Computed values

Task: estimate the BLYP result for Pt2IrSi3 [P4/mmm].
Answer: density of states within about 0.2 eV of the Fermi level 0.426 states/eV per atom